clean monoclinic HfO₂(1̄11) surface, surface Hf atom (bonded to 6 O, and to S of the adsorbate; 1.3 Å below the adsorbate-free surface's top heavy atom) beside reacted EtSH (split into C2H5S (on Hf) and H (on O)), coverage 0.76 per nm² by HSE06 ΔSCF on r2SCAN+rVV10 geometries (remark: its lab check passed, but had no case like this; other products may be lower; less sure for a transition metal in a compound) => core-level Hf 4f7/2 binding-energy shift (relative to the substrate's own line) -0.18 eV